tetragonal Sc4Zr5 (No. 139)
functional: r²SCAN+D3(BJ)-ATM
volume: 23.5 Å³ per atom